| Compound | Space group | Case | Method | Remark | Surface energy [J/m^2] |
|---|---|---|---|---|---|
| C54 TiSi<sub>2</sub> | - | (0 0 1) surface plane, terminated by TiSi<sub>2</sub> over TiSi<sub>2</sub> | r²SCAN | - | 2.00 |
| ZnTiN2 | Pna21 | (010) surface, ending in ZnTiN2 over ZnTiN2, pattern: 1 of 2 that end so | r²SCAN | - | 1.79 |
| B2 CoAl | Pm-3m, No. 221 | (1 1 0) surface plane, terminated by CoAl over CoAl | r²SCAN | - | 2.39 |
| Sr<sub>3</sub>NiInO<sub>6</sub> | C2/c, No. 15 | (0 0 1) surface plane, terminated by half a plane of Ni over O | r²SCAN+U | - | 1.34 |
| CaBiRuO6 | P-31c | (2-1-12) surface, ending in O over half a plane of CaO2 and O | r²SCAN | - | 0.67 |
| FeCr<sub>2</sub>Se<sub>4</sub> | C2/m, No. 12 | (0 0 1) surface plane, terminated by Se over Cr | r²SCAN | - | 0.40 |
| Hf<sub>3</sub>NbO | Pm-3m, No. 221 | (1 1 1) surface plane, terminated by half a plane of O over Hf<sub>3</sub>Nb | r²SCAN | - | 2.02 |
| Sr<sub>2</sub>Ir<sub>3</sub>CuGa<sub>4</sub> | P-4m2, No. 115 | (1 1 2) surface plane, terminated by IrGa over Sr<sub>2</sub>IrCuGa<sub>2</sub> | r²SCAN | - | 1.09 |
| CaIn<sub>2</sub> | P6<sub>3</sub>/mmc, No. 194 | (10-12) surface plane, terminated by In over In and 2 Ca | r²SCAN | - | 0.78 |
| cubic Cs<sub>3</sub>Sb | Fm-3m, No. 225 | (1 0 0) surface plane, terminated by half a plane of Cs over CsSb | r²SCAN+rVV10 | The ionisation energy lies outside the usual range, so it may be wrong | 0.34 |
| Rb4Mg3H10 | Cmce | (001) surface, ending in half a plane of H over Mg | r²SCAN | - | 0.35 |
| Zr4Co2In5 | P2/m | (001) surface, ending in half a plane of In over In and Zr | r²SCAN | - | 1.28 |